Simulation summary

According to r2SCAN+SOC, Hf8Ir2AgAu (space group I4/mmm) (remark: doubtful: it includes the strain energy of another functional's geometry) has a ΔH_mix relative to Hf4IrAu (P4/mmm) and Hf4IrAg (P4/mmm) of -2.829 meV atom⁻¹.